Simulation summary

At the RPBE on r²SCAN geometries level, glide on (110) with slip vector 1/2[1-11] in tungsten disilicide (WSi2) in No. 139 (interlayer gap 2.20 Å at the cut, pre-compressed by 3% along the slip-plane normal, stress held constant and its work counted) (remark: not checked against measurements) shows a unstable stacking fault energy (relaxed only along the normal) of 2486 mJ/m².
At the LDA on r²SCAN geometries level, slip by [001] on (110) in NiAl in Pm-3m (remark: not checked against measurements) shows a unstable stacking fault energy (also relaxed sideways) of 776 mJ/m².
At the LDA on r²SCAN geometries level, slip by 1/3[11-20] on (0001) in MoC in P-6m2 (remark: not checked against measurements) shows a unstable stacking fault energy (relaxed only along the normal) of 4047 mJ/m².
At the HSE06 on r²SCAN geometries level, glide on (111) with slip vector 1/2[1-10] in zinc(II) selenide (ZnSe) in No. 216 (shuffle-set slip, ε_zz = +3% (z along the slip-plane normal), with the work term for the corresponding constant stress) (remark: not checked against measurements) shows a unstable stacking fault energy (also relaxed sideways) of 764 mJ/m².
At the LDA on r²SCAN geometries level, slip by 1/2[1-10] on (110) in Si in Fd-3m (remark: not checked against measurements) shows a unstable stacking fault energy (relaxed only along the normal) of 1647 mJ/m².
At the RPBE on r²SCAN geometries level, slip on (001) with slip vector [100] in zirconium disilicide (ZrSi2) in No. 63 (1.83 Å gap between the atomic planes sheared past each other, b as the long axis and c as the short axis) (remark: not checked against measurements) shows a unstable stacking fault energy (also relaxed sideways) of 1253 mJ/m².
According to r2SCAN, slip by 1/2[1-10] on (111) in CdS in F-43m (in the shuffle set) (remark: not checked against measurements) has a unstable stacking fault energy (relaxed only along the normal) of 545 mJ/m², a fraction of the slip at the energy's maximum (relaxed only along the normal) of 0.5 and a greatest restoring stress (relaxed only along the normal) of 4.45 GPa.
According to r2SCAN, glide on (110) with slip vector 1/2[1-10] in boron nitride (BN) in No. 216 (remark: not checked against measurements; the true top may lie between two points) has a unstable stacking fault energy (also relaxed sideways) of 5834 mJ/m² and a fraction of the slip at the energy's maximum (also relaxed sideways) of 0.5.
According to PBEsol on r²SCAN geometries, glide on (0001) with slip vector 1/3[2-1-10] in indium(III) nitride (InN) in No. 186 (on the shuffle plane) (remark: not checked against measurements) has a unstable stacking fault energy (also relaxed sideways) of 1365 mJ/m².
According to LDA on r²SCAN geometries, glide on (111) with slip vector 1/2[1-10] in gallium antimonide (GaSb) in No. 216 (shuffle set, p = 2×10²⁰ cm⁻³) (remark: not checked against measurements) has a unstable stacking fault energy (also relaxed sideways) of 836 mJ/m².
According to LDA on r²SCAN geometries, glide on (111) with slip vector 1/2[1-10] in aluminium phosphide (AlP) in No. 216 (on the shuffle plane) (remark: not checked against measurements) has a unstable stacking fault energy (relaxed only along the normal) of 1197 mJ/m².
At the PBEsol on r²SCAN geometries level, glide on (111) with slip vector 1/2[1-10] in scandium trialuminide (Al3Sc) in No. 221 (slip between atomic layers 2.34 Å apart, 2% in-plane biaxial tension) (remark: not checked against measurements) shows a unstable stacking fault energy (relaxed only along the normal) of 962 mJ/m² and a fault energy after the whole slip (relaxed only along the normal) of 564 mJ/m².
At the r2SCAN level, glide on (110) with slip vector 1/2[1-11] in CuBe in No. 221 (remark: not checked against measurements) shows a unstable stacking fault energy (relaxed only along the normal) of 771 mJ/m², a fraction of the slip at the energy's maximum (relaxed only along the normal) of 0.53, a greatest restoring stress (relaxed only along the normal) of 10.36 GPa and a fault energy after the whole slip (relaxed only along the normal) of 296 mJ/m².
According to RPBE on r²SCAN geometries, glide on (0001) with slip vector 1/3[11-20] in niobium disilicide (NbSi2) in No. 180 (interlayer distance across the slip plane: 2.19 Å) (remark: not checked against measurements) has a unstable stacking fault energy (relaxed only along the normal) of 1949 mJ/m².
According to HSE06 on r²SCAN geometries, glide on (111) with slip vector 1/2[1-10] in indium(III) antimonide (InSb) in No. 216 (on the shuffle plane, 3% out-of-plane compression, constant-stress work term included) (remark: not checked against measurements; the cell has little or no gap) has a unstable stacking fault energy (also relaxed sideways) of 673 mJ/m².
According to r2SCAN, slip on (001) with slip vector [100] in nickel disilicide (NiSi2) in No. 225 (interplanar spacing at the slip plane 1.39 Å, 3% tensile strain normal to the slip plane, work against the constant normal stress included) (remark: not checked against measurements) has a unstable stacking fault energy (also relaxed sideways) of 1507 mJ/m² and a fraction of the slip at the energy's maximum (also relaxed sideways) of 0.38.
According to r2SCAN, slip on (010) with slip vector [100] in tantalum trialuminide (TaAl3) in No. 139 (interlayer distance across the slip plane: 1.92 Å) (remark: not checked against measurements) has a unstable stacking fault energy (relaxed only along the normal) of 2354 mJ/m², a fraction of the slip at the energy's maximum (relaxed only along the normal) of 0.5 and a greatest restoring stress (relaxed only along the normal) of 27.35 GPa.
At the PBEsol on r²SCAN geometries level, glide on (001) with slip vector 1/2[110] in beryllium selenide (BeSe) in No. 216 (interlayer distance across the slip plane: 1.29 Å) (remark: not checked against measurements) shows a unstable stacking fault energy (relaxed only along the normal) of 2623 mJ/m².
According to r2SCAN, slip by 1/2[1-10] on (111) in GaAs in F-43m (in the shuffle set) (remark: not checked against measurements) has a unstable stacking fault energy (relaxed only along the normal) of 1350 mJ/m², a fraction of the slip at the energy's maximum (relaxed only along the normal) of 0.5 and a greatest restoring stress (relaxed only along the normal) of 11.29 GPa.
According to r2SCAN, glide on (10-10) with slip vector 1/3[-12-10] in gallium(III) nitride (GaN) in No. 186 (interlayer gap 1.83 Å at the cut, equibiaxial compressive strain of 2% within the slip plane) (remark: not checked against measurements) has a unstable stacking fault energy (relaxed only along the normal) of 2360 mJ/m², a fraction of the slip at the energy's maximum (relaxed only along the normal) of 0.5 and a greatest restoring stress (relaxed only along the normal) of 24.67 GPa.
At the PBEsol on r²SCAN geometries level, glide on (0001) with slip vector 1/3[1-100] in osmium (Os) in No. 194 (remark: not checked against measurements) shows a unstable stacking fault energy (relaxed only along the normal) of 1355 mJ/m² and a fault energy after the whole slip (relaxed only along the normal) of 792 mJ/m².
At the PBEsol on r²SCAN geometries level, glide on (110) with slip vector 1/2[1-11] in vanadium (V) in No. 229 (stretched by 3% perpendicular to the plane, with the work term for that constant stress included) (remark: not checked against measurements) shows a unstable stacking fault energy (relaxed only along the normal) of 670 mJ/m².
At the RPBE on r²SCAN geometries level, glide on (110) with slip vector 1/2[1-11] in IrAl in No. 221 (in-plane biaxial strain of +2% (positive = tensile)) (remark: not checked against measurements; the energy rises all the way to the end) shows a unstable stacking fault energy (relaxed only along the normal) of 1401 mJ/m².
According to PBEsol on r²SCAN geometries, glide on (111) with slip vector 1/6[11-2] in cadmium telluride (CdTe) in No. 216 (glide-set plane, compressed 3% along the slip-plane normal, with the work term of that constant normal stress included in the energy) (remark: not checked against measurements) has a unstable stacking fault energy (relaxed only along the normal) of 623 mJ/m² and a fault energy after the whole slip (relaxed only along the normal) of 17.2 mJ/m².